## tin(II) oxide, 2D form, in-plane uniaxial ε = +1%, ⊥ shortest lattice translation
WC results
calculated smallest direct gap: 2.735 eV

## Al3As2Sb (I-4m2)
GGA-PBE results
conduction-band effective mass: 0.11 m0

## Ge2InSbTe5 (P3m1), +3% uniaxial strain along [1-100]
rVV10 results
volume: 31.8 Å^3/atom

## HfTlAlAs2 (P-4m2)
PET-OMat-S (machine-learned potential) results
elastic tensor component C11: 42.50 GPa
elastic tensor component C12: 36.79 GPa
elastic tensor component C13: 16.25 GPa
elastic tensor component C33: 39.21 GPa
elastic tensor component C44: -1.31 GPa

## BN (F-43m)
HSEsol results
calculated electronic band gap: 5.70 eV
experiment: band gap 6.4 eV (zincblende, 300 K, indirect)

## Hg4S3Te (I-42m), biaxially strained by -1.2% in the (001) plane
GGA-PBEsol results
strain energy: 1.037 meV/atom
mean in-plane stress σ∥ (positive = tensile): -0.493 GPa

## BiSbSe2 (P3m1)
PET-MAD-S 1.6 (machine-learned potential) results
remark: doubtful: it includes the strain energy of another functional's geometry
ΔHf: -0.26 eV per atom

## GeTiO4 (F-43m)
LDA results
conduction-band effective mass: 4.27 m0

## magnesium zinc telluride MgZn3Te4 (I-42m), -0.8% axial strain in the [110] direction
GGA-PBEsol results
strain energy: 0.355 meV/atom
longitudinal stress in uniaxial tension (+) or compression (−): -0.441 GPa

## monostrontium ruthenate (P4/mmm)
GGA-PBE results
lattice constant a: 3.990 Å
c-axis lattice parameter: 3.923 Å
ρ: 6.292 g/cc
average nearest-neighbor distance ⟨dNN⟩: 2.142 Å
experiment: SrRuO3 (orthorhombic, Pnma): density 6.484 g/cm³

## iridium platinum oxide IrPtO4 (P-3m1), biaxially strained by +1.6% in the (0001) plane
r2SCAN+rVV10 results
D(E) averaged from about 0.2 eV below to about 0.2 eV above EF: 0.462 states/eV per atom
strain energy: 8.628 meV/atom
mean in-plane stress σ∥ (positive = tensile): 7.545 GPa

## Na6GeWO8 (P2)
GGA-PBEsol results
ρ: 4.607 g/cc
average nearest-neighbor distance ⟨dNN⟩: 2.009 Å
lattice constant a: 5.309 Å
cell length b: 6.573 Å
c-axis lattice parameter: 5.687 Å
β angle of the conventional unit cell: 108.4 degrees